| Compound | Space group | Functional | Energy offset between the first and second valence bands [eV] |
|---|---|---|---|
| RbCa(CO3)F | P-6m2 | r²SCAN | 1.20 |
| CsK2Au3P2 | R-3m | r²SCAN+rVV10 | 0.00 |
| Cs2In2(Te4O10)(TeO3)2 | P-1 | r²SCAN | 0.00 |
| Li3Nd2YSe6 | C2/m | r²SCAN | 0.12 |
| K4YAc3O8 | R-3m | r²SCAN | 0.00 |
| C10H11BrN3O3Re | P-1 | r²SCAN+rVV10 | 0.00 |
| SrTh(PO4)2 | C2 | r²SCAN | 0.18 |
| K4UO5 | P-1 | r²SCAN | 0.00 |
| Ba4GeP4 | P-43n | r²SCAN+rVV10 | 0.00 |
| Li2GeTeO6 | R3 | r²SCAN | 0.01 |
| Cs2Cu2ThSe4 | C2/m | r²SCAN+rVV10 | 0.17 |
| Sr4MgRe2O12 | R-3m | r²SCAN | 0.00 |